{"formula": "AlCuPtTi", "sg": "F-43m", "case": "(110) face, thickness t = 10.8 Å", "xc": "optB88-vdW", "WF [eV]": 4.53}
{"formula": "GaNiPtRh", "sg": "F-43m", "xc": "DFT (r2SCAN)", "remark": "doubtful: it includes the strain energy of another functional's geometry", "formation energy per atom [eV atom⁻¹]": -0.41}
{"formula": "PtSnZrSe4S2", "sg": "Cm", "xc": "DFT (LDA)", "calculated energy band gap [eV]": 0.61}
{"formula": "La2Ca3", "sg": "R-3m", "case": "(11-20) face, thickness t = 5.6 Å", "xc": "HISS", "N(E) within ~0.2 eV of E_F [states/eV per atom]": 1.041}
{"formula": "Ba2AgZn3Sb4", "sg": "P-4m2", "case": "Sn substituting for Sb (site 1 of 3), 25% Sn", "xc": "DFT (r2SCAN)", "N(E) within ~0.4 eV of E_F [states/eV per atom]": 0.210}
{"formula": "Pb2CaTe3", "sg": "P-3m1", "case": "(10-10) face, thickness t = 11.8 Å", "xc": "DFT (LDA)", "remark": "doubtful: it includes the strain energy of another functional's geometry", "surface energy [J m-2]": 0.57}
{"formula": "Ga3AuPd4Sr2", "sg": "P-4m2", "case": "Zn_Ga center (5-fold site), x_Zn = 16.7%", "xc": "r2SCAN+SOC", "N(E) within ~0.4 eV of E_F [states/eV per atom]": 0.424}
{"formula": "Ti2HfC2N", "sg": "I4mm", "xc": "hybrid DFT (HSE06)", "remark": "doubtful: it includes the strain energy of another functional's geometry", "formation energy per atom [eV atom⁻¹]": -1.26}
{"formula": "niggliite (SnPt)", "case": "Cr_Sn center, 1 of 16 replaced", "xc": "DFT-PBEsol", "N(E) within ~0.4 eV of E_F [states/eV per atom]": 0.410, "spin polarization near E_F [%]": 10.40, "total spin moment m_s of the cell [μB]": 3.841, "largest atomic spin magnetic moment [μB]": 3.461}
{"formula": "Sc5AsTe5", "sg": "C2/m", "xc": "hybrid DFT (HSE06)", "calculated energy band gap [eV]": 0.00}
{"formula": "nickel carbide (Ni3C)", "sg": "P6_322", "case": "C_Ni^{0} center, 24-atom cell, Ni-rich growth conditions", "xc": "DFT-PBEsol", "formation energy [eV]": 3.16}
{"formula": "HgCd2Te3", "sg": "Cmc2_1", "case": "(110) face, thickness t = 13.8 Å", "xc": "hybrid DFT (HSE06)", "calculated energy band gap [eV]": 1.75}